Simulation summary

## amorphous HfO$_{2}$ with 6.7 OH/nm², reaction [C4H4N]* + Hf(NMe2)4 → NMe2* + [C4H4N]Hf(NMe2)3 (Hf(NMe2)4 = tetrakis(dimethylamido)hafnium) at a full inhibitor layer of pyrrole (bound by pyrrole + OH* → C4H4N* + H2O; 3.3 per nm²), less one molecule per cell,, supercell area of 1.19 nm²
r²SCAN+rVV10 results
remark: not checked against measurements; from a constrained structure, not a true saddle; one patch of a glass that a learned potential made; the products lie above the transition state
apparent barrier (transition state vs. separated reactants): -0.54 eV

## W(110) (clean surface), reaction [CH3O3S]* + MoCl5 → Cl* + [CH3O3S]MoCl4* at a full inhibitor layer of methanesulfonic acid (bound by MeSO3H → CH3SO3* + ½ H2; 6.1 per nm²), supercell area of 1.48 nm²
rev-vdW-DF2//r²SCAN+rVV10 results
remark: not checked against measurements; from a constrained structure, not a true saddle
apparent barrier (transition state vs. separated reactants): 2.97 eV

## hydroxylated m-ZrO$_{2}$($\bar{1}$11) slab carrying 4.5 bridging OH per nm², reaction [C6H5N]H* + Ru(EtCp)2 → [C6H5N]Ru(EtCp)* + EtCpH (Ru(EtCp)2 = bis(ethylcyclopentadienyl)ruthenium) at a full inhibitor layer of aniline (bound by aniline + OH* → C6H6N* + H2O; 2.3 per nm²), less one molecule per cell,, supercell area of 1.33 nm²
rev-vdW-DF2//r²SCAN+rVV10 results
remark: not checked against measurements
apparent barrier (transition state vs. separated reactants): 1.89 eV
reaction barrier from the adsorbed state: 2.93 eV
reaction energy with the products still adsorbed, referenced to the separated reactants: 1.31 eV
E(separated products) − E(separated reactants): 0.98 eV

## Ru(0001) (clean surface), reaction [C5H6O2]H* + HfCp(NMe2)3 → [C5H6O2]Hf(C5H5)(NMe2)2* + HNMe2 (HfCp(NMe2)3 = (cyclopentadienyl)tris(dimethylamido)hafnium) at a full inhibitor layer of acetylacetone (enol) (bound by Hacac → C5H7O2* + ½ H2; 2.5 per nm²), less one molecule per cell,, supercell area of 1.57 nm²
rev-vdW-DF2//r²SCAN+rVV10 results
remark: not checked against measurements
apparent barrier (transition state vs. separated reactants): -0.66 eV
reaction barrier from the adsorbed state: 0.27 eV
reaction energy with the products still adsorbed, referenced to the separated reactants: -1.09 eV
E(separated products) − E(separated reactants): -0.72 eV

## amorphous Si3N4 with 4.3 NH2 and 4.3 NH per nm², reaction N-H* + HfCl4 → N-HfCl3* + HCl at a full inhibitor layer of pivalic acid (bound by tBuCOOH + NH2* → C5H9O2* + NH3; 3.4 per nm²), less one molecule per cell,, 1.16 nm² cell
optB88-vdW//r²SCAN+rVV10 results
remark: not checked against measurements; from a constrained structure, not a true saddle; its edge-sharing tetrahedra may be unusually reactive; one patch of a glass that a learned potential made; the slab has a lower form; the true top may be higher
apparent barrier (transition state vs. separated reactants): 0.51 eV
reaction barrier from the adsorbed state: 1.86 eV
change in transition-state energy on inhibition, inhibited minus uninhibited, most favourable site on each surface: 1.74 eV

## amorphous Al$_{2}$O$_{3}$ with 7.2 OH/nm², reaction MoO2Br2 → MoO2Br* + Br* at a full inhibitor layer of acetylacetone (enol) (bound by Hacac + OH* → C5H7O2* + H2O; 3.6 per nm²), less one molecule per cell,, supercell area of 1.11 nm²
r²SCAN+rVV10 results
remark: not checked against measurements; from a constrained structure, not a true saddle; one patch of a glass that a learned potential made; the slab has a lower form
apparent barrier (transition state vs. separated reactants): 0.02 eV
reaction barrier from the adsorbed state: 1.12 eV
change in transition-state energy on inhibition, inhibited minus uninhibited, most favourable site on each surface: 0.49 eV

## phosphosilicate glass (PSG) with P:Si = 1:8 (Si$_{32}$P$_{4}$O$_{74}$ model), reaction P=O + HF → P(F)-OH of one molecule with one P=O bond, reaction at one representative 1.45 Å bond, the attacked phosphorus lying 1.45, 1.57, 1.57 and 1.58 Å from its four bonded O atoms, the double-bonded oxygen joined to 1 P
rev-vdW-DF2 on r²SCAN+rVV10 geometries results
remark: barely checked against measurements; the glass is a bond-switching model; probably about 0.2 eV too low, to judge by coupled cluster on molecules
barrier height ΔE‡ relative to the infinitely separated molecule and glass: 0.52 eV
barrier height from the molecule's lowest-energy configuration adjacent to the bond: 1.18 eV

## amorphous TiO$_{2}$ with 4.1 OH/nm², reaction O-H* + MoO2Cl2 → O-MoO2Cl* + HCl at a full inhibitor layer of 3-hexyne (bound by hexyne + H* → C6H11*; 2.7 per nm²), less one molecule per cell,, supercell area of 1.46 nm²
rev-vdW-DF2//r²SCAN+rVV10 results
remark: not checked against measurements; an unconfirmed saddle; one patch of a glass that a learned potential made
apparent barrier (transition state vs. separated reactants): -0.68 eV
reaction barrier from the adsorbed state: 0.05 eV
change in transition-state energy on inhibition, inhibited minus uninhibited, most favourable site on each surface: -0.07 eV

## amorphous SiO$_{2}$ with 4.1 OH/nm², reaction [CHO2]* + Hf(NMe2)4 → NMe2* + [CHO2]Hf(NMe2)3 (Hf(NMe2)4 = tetrakis(dimethylamido)hafnium) at a full inhibitor layer of HCOOH (bound by HCOOH + OH* → CHO2* + H2O; 4.1 per nm²), less one molecule per cell,, supercell area of 1.45 nm²
r²SCAN+rVV10 results
remark: not checked against measurements; a higher saddle may lie on the way; one patch of a glass that a learned potential made; the slab has a lower form
apparent barrier (transition state vs. separated reactants): -0.25 eV
reaction barrier from the adsorbed state: 0.86 eV

## hydrogenated amorphous silicon carbide (SiC:H) with 42% H (modelled as Si40C44H60), reaction Si-CH3 + H2 → Si-H + CH4 of one molecule with one Si-CH3 bond, at one 1.88 Å bond picked for a low transition state and for a low product, with the attacked Si bonded to 2 C and 2 Si, and the leaving C to 3 H and 1 Si at angles of 108°, 109° and 114° to the bond
r²SCAN+rVV10 results
remark: barely checked against measurements; the glass is a bond-switching model; other bonds change too; probably about 0.2 eV too low, to judge by coupled cluster on molecules
barrier height ΔE‡ relative to the infinitely separated molecule and glass: 2.58 eV
barrier height from the molecule's lowest-energy configuration adjacent to the bond: 2.05 eV

## silicon (amorphous, hydrogenated, 10 at.% H, cell formula H$_{12}$Si$_{108}$), reaction Si-Si + H2O → Si-OH + H-Si of one molecule with one Si-Si bond, representative site, bond length 2.37 Å, first shell of attacked Si: 4 Si, first shell of leaving Si: 4 Si at 90°, 96°, 116° to the bond
PBE0-D3(BJ) on r²SCAN+rVV10 geometries results
remark: barely checked against measurements; a learned potential made the glass; some cells of the glass have a lower form; probably about 0.2 eV too low, to judge by coupled cluster on molecules; the highest of 2 saddles; a higher saddle may lie on the way
barrier height ΔE‡ relative to the infinitely separated molecule and glass: 2.55 eV

## Mo(110) (clean surface), reaction C4H7O* + H2 → butanal + H* at a full inhibitor layer of butanal (bound by butanal → C4H7O* + ½ H2; 5.9 per nm²), supercell area of 1.54 nm²
r²SCAN+rVV10 results
remark: this method missed its lab check on layers' densities and losses; a lower path may exist; the reference surface relaxed to a lower form; the saddle may be that of another motion
apparent barrier (transition state vs. separated reactants): 0.79 eV
maximum activation energy from any minimum along the reaction path: 0.79 eV